Computed values

Si(111), with one H on each top Si atom, then modified (added HCl: 0.9 per nm²), recoil ejection of Cl from the surface, kick along the outward normal to the Cl atom, which has 1 Cl-Si bond to the surface and lies 0.15 Å below the highest atom, 1.15 nm² cell at 0 K, one trajectory after a recoil of 4.902 eV by r²SCAN molecular dynamics -> maximum attractive force on the departing Cl atom 2.60 eV/Å, Cl height change z − z$_{0}$ at the peak restoring force 0.60 angstrom, off-normal flight angle at the point of Cl escape 0 °, surface-parallel component of the Cl kinetic energy at escape 0.00 eV, substrate kinetic energy as the chlorine atom escapes from the surface 0.20 eV, largest displacement of any substrate atom when the chlorine atom breaks free of the surface 0.33 angstrom